Crystal	Space group	System	Theory	Remark	Result
C2H8ClNOGe	P-1	at p = 3 GPa	rev-vdW-DF2	-	harmonic average of the effective mass of holes over crystal directions 2.471 m_e
Li2Ta2SeS3	P3m1	-	DFT-PBEsol	-	harmonic average of the effective mass of holes over crystal directions 0.627 m_e; G_VRH 61.83 GPa; Young's modulus E in the Hill approximation 150.1 GPa; C11 204.9 GPa; C12 49.82 GPa
C4H10N4Te2	P-1	at p = 4 GPa	rVV10	-	harmonic average of the effective mass of holes over crystal directions 1.189 m_e
C3H12AlN	R3m	at p = 3 GPa	DFT (LDA)	doubtful	harmonic average of the effective mass of holes over crystal directions 2.696 m_e
C7H8Se	P21	-	r²SCAN+D3(BJ)	-	harmonic average of the effective mass of holes over crystal directions 3.189 m_e
RbAgC2	P42/mmc	-	mBJ	-	harmonic average of the effective mass of holes over crystal directions 2.362 m_e
LiNbPtZn	F-43m	-	DFT-r2SCAN	-	harmonic average of the effective mass of holes over crystal directions 0.234 m_e; G_VRH 75.41 GPa; Young's modulus E in the Hill approximation 195.8 GPa; C11 210.5 GPa; C12 137.3 GPa
La2SiO5	C2/c	+1.5% (001) biaxial strain	AM05	-	harmonic average of the effective mass of holes over crystal directions 2.563 m_e
NiN4H6O4	C2/m	at p = 2 GPa	r²SCAN+rVV10	doubtful	harmonic average of the effective mass of holes over crystal directions 7.202 m_e
K2Li2HfTe4	C2/m	-	rev-vdW-DF2	doubtful	harmonic average of the effective mass of holes over crystal directions 0.364 m_e
YSCl	Pmmn	-	MGGAC	doubtful: the result may have an error that comes from the set-up or the analysis	harmonic average of the effective mass of holes over crystal directions 0.678 m_e
α-cristobalite GeO2	P41212	-	DFT (LDA)	-	harmonic average of the effective mass of holes over crystal directions 2.287 m_e